{"formula": "α-alumina", "sg": "R-3c", "case": "(v(O)–Ge(Al)) defect complex", "xc": "r2SCAN meta-GGA", "remark": "Ge_Al–v_O can rearrange into a lower defect", "(+3/+1) level relative to the valence band maximum [eV]": 1.47, "(+1/0) level relative to the valence band maximum [eV]": 4.87, "(0/-1) level relative to the valence band maximum [eV]": 5.28, "(-1/-2) level relative to the valence band maximum [eV]": 5.84}
{"formula": "ZrSe5", "sg": "Cmcm", "case": "(010) surface, ending in 2 Se over ZrSe", "xc": "r2SCAN+rVV10", "surface energy [J m⁻²]": 0.14}
{"formula": "Ta4AlC3", "sg": "P63/mmc", "case": "(10-11) surface, ending in Ta (out of Ta2C) over Ta, C (out of TaAlC) and C", "xc": "r2SCAN meta-GGA", "electron work function [eV]": 3.95}
{"formula": "tetragonal lanthanum fluorosulfide (LaSF)", "sg": "P4/nmm", "case": "neutral point defect v(F), F-rich regime", "xc": "r2SCAN meta-GGA", "unrelaxed defect formation energy [eV]": 6.38}
{"formula": "triclinic SrMo6Se4S4", "sg": "P1", "case": "(1 0 0) slab, outermost layer a half layer of Sr, subsurface S", "xc": "r2SCAN meta-GGA", "electron work function [eV]": 4.31}
{"formula": "rhombohedral As2Te2Se", "sg": "R-3m", "case": "(0001) slab, outermost layer Te, subsurface As, from the bulk band edges", "xc": "HSE06 hybrid DFT", "VBM depth below vacuum [eV]": 4.94}
{"formula": "orthorhombic Ge2ON2", "sg": "Cmc2_1", "case": "point defect C(O), chemical potentials set by the host's decomposition products", "xc": "r2SCAN with HSE06 band edges", "remark": "further charges may be stable", "defect formation energy E^f for a mid-gap Fermi level [eV]": 3.44}
{"formula": "Cs2I4O11", "sg": "P21/c", "case": "interstitial H", "xc": "r2SCAN with HSE06 band edges", "ZPL position for hole capture by a center of charge -1 [eV]": 2.43, "dFC (hole capture, initial charge state -1) [eV]": 1.22, "emission peak energy for radiative hole capture in charge state -1 [eV]": 1.22, "emission FWHM at 300 K for hole capture in charge state -1 [eV]": 0.64}
{"formula": "tetragonal BeZnGe2As4", "sg": "I-4", "case": "(0 0 1) slab, outermost layer a half layer of ZnGe, subsurface 2 As, from the bulk band edges", "xc": "r2SCAN meta-GGA", "E_vac − E_CBM [eV]": 3.57}
{"formula": "rhombohedral potassium erbium scandium oxide K4Er3ScO8", "sg": "R-3m", "case": "small electron polaron", "xc": "r2SCAN meta-GGA", "stabilisation energy of the self-trapped state [eV]": 0.35, "depth of the level below the bottom of the conduction band [eV]": 1.49, "lattice distortion energy [eV]": 1.14}
{"formula": "rhombohedral ordered Mg0.5Zn0.5Se0.5S0.5", "sg": "R3m", "case": "point defect Sm(Zn), in the growth limit that most favours this defect", "xc": "r2SCAN with HSE06 band edges", "remark": "further charges may be stable", "formation energy at the VBM for charge state +1 [eV]": -0.23, "formation energy at the VBM for charge state -1 [eV]": 5.64, "formation energy at the VBM for charge state -2 [eV]": 9.66}
{"formula": "cubic silver hexafluoroantimonate (AgSbF6)", "sg": "Ia-3", "case": "point defect O(F)", "xc": "r2SCAN with HSE06 band edges", "remark": "further charges may be stable", "no. of unpaired e⁻ (charge 0)": 1, "no. of unpaired e⁻ (charge -1)": 0.00}
{"formula": "rhombohedral scandium tungsten oxide Sc6WO12", "sg": "R-3", "case": "point defect O(i)", "xc": "r2SCAN with HSE06 band edges", "no. of unpaired e⁻ (charge +2)": 0.00, "no. of unpaired e⁻ (charge +1)": 1, "no. of unpaired e⁻ (charge 0)": 0.00, "no. of unpaired e⁻ (charge -2)": 0.00}
{"formula": "monoclinic nickel oxide Ni5O6", "sg": "C2/m", "xc": "r2SCAN meta-GGA", "ΔE_hull [meV/atom]": 44, "cohesive energy per atom [eV per atom]": 4.77, "ρ_calc [g/cc]": 6.21}
{"formula": "WOBr4", "sg": "I4", "case": "Tb on W's site, in equilibrium with the phases into which the crystal would decompose", "xc": "r2SCAN+rVV10 with HSE06 band edges", "remark": "further charges may be stable", "defect formation energy E^f for a mid-gap Fermi level [eV]": 4.32}
{"formula": "antiperovskite La3AlC", "case": "(1 0 0) slab, outermost layer La2C, subsurface LaAl and, on the other side, outermost layer LaAl, subsurface La2C", "xc": "r2SCAN meta-GGA", "average surface formation energy [J m⁻²]": 0.72, "mean tensile surface stress averaged over in-plane directions [N/m]": 1.2}